Computed values

| Formula | Symmetry | System | Functional | Remark | Result | observed |
|---|---|---|---|---|---|---|
| MoAg | Cmmm | - | DFT (LDA) | - | DOS within ~0.2 eV of E$_F$ 0.671 states/eV per atom; average v$_F$ 5.654 10⁵ m/s | - |
| Hf3Si3N8 | Imm2 | at 4 GPa | DFT (r2SCAN) | - | cell volume per atom 10.9 Å3/atom | - |
| CuSnAl | Fmmm | - | PET-MAD-S 1.6 (machine-learned potential) | - | G$_H$ 26.00 GPa; E$_{VRH}$ 70.94 GPa | - |
| InGaSSe | P3m1 | +3.6% (0001) biaxial strain | PBE+D3(BJ) | doubtful: the gap is so narrow that the bands may be crossed or inverted | calculated band gap 0.13 eV | - |
| LiMgC$_{12}$ | P6/mmm | - | PET-MAD-S 1.6 (machine-learned potential) | - | lowest zone-centre optic mode frequency (negative when imaginary) 105.8 cm⁻¹ | - |
| MgSnN2 | P3m1 | at 5 GPa | DFT (PBEsol) | - | lowest zone-centre optic mode frequency (negative when imaginary) 121.5 cm⁻¹ | - |
| Ge$_{11}$Si | Cm | - | DFT (PBEsol) | - | cell volume per atom 22.7 Å3/atom | - |
| TaSiCSn | Pmm2 | -2.4% (001) biaxial strain, out-of-plane dimension fixed | DFT (PBEsol) | - | mean nearest-neighbour distance 2.111 Å; shortest center-to-vertex distance in the Sn coordination polyhedron 2.145 Å; first-shell Sn bond distance (max.) 2.145 Å | - |
| TiVCo2Si2 | P21/m | -1% biaxial strain in the (001) plane | DFT (PBE) | doubtful: the average over energy may be far from the value at the Fermi level itself, and can even change the other way | DOS within ~0.4 eV of E$_F$ 0.728 states/eV per atom | - |
| SiO$_2$ | Fddd | -0.5% (001) biaxial strain | HSE06@PBE | - | calculated band gap 7.55 eV | unstrained SiO2 (α-quartz, P3121): band gap 8.9 eV |
| ordered Hf$_{0.25}$Zr$_{0.75}$N | P$\bar{3}$m1 | P$\bar{3}$m1 atomic arrangement with 12% mixed pairs | DFT (r2SCAN) | - | cell volume per atom 11.9 Å3/atom | - |
| Li$_2$Cr$_3$OsO$_8$ | R3m | - | DFT (r2SCAN) | - | calculated band gap on the k-point mesh, which may exceed the true gap (0 if below 0.1 eV) 0.97 eV | - |